Cu2SiTe2S in Cmc2_1 | DFT (r2SCAN) | net spin moment 0.00 Bohr magnetons per atom
SnWO4 in Pnna | DFT (r2SCAN) | E_f -2.02 eV/atom [measured: SnWO4 (phase not stated): formation enthalpy -1163 kJ/mol (298 K)]